First-principles data

Sr3Cu2Ga7 (R-3m) / DFT (r2SCAN) / permittivity at 633 nm (ε1) -11 / permittivity at 633 nm (ε2) 18
Li2NiPdH6 (Fm-3m) / DFT (r2SCAN) / highest NQR line (H) 0.062 MHz
Y2Co2Al (Immm) / DFT (r2SCAN) / interband ε2 (0.5 eV) 40 / interband ε2 (0.75 eV) 29 / interband ε2 (1 eV) 31 / interband ε2 (1.25 eV) 31 / interband ε2 (1.5 eV) 25 / interband ε2 (2 eV) 18
C12H8N2O4Zn (Fdd2) / r²SCAN+rVV10 / gap slope with pressure -147 meV/GPa / theoretical gap slope with log volume 2.05 eV / theoretical least direct gap slope with log volume 1.81 eV / hydrostatic bulk modulus 13.9 GPa